DFT results

Crystal & Symmetry & Case & Method & Calculated lowest direct bandgap [eV] & measured \\
\hline
(100) InGaSb$_2$ surface & #31 & 8.9 Å slab & GGA-PBEsol & 0.810 & bulk Ga0.5In0.5Sb (alloy, F-43m): band gap 0.34 eV \\